PBE predicts that Na2BiSbS3Se [Imm2] (1/1 SL) has an avg. distance from Sb to its 6 NNs of 2.836 Å.

PBE predicts that ordered NaSbS1.5Te0.5 [Cm] has an avg. distance from Sb to its 6 NNs of 2.894 Å.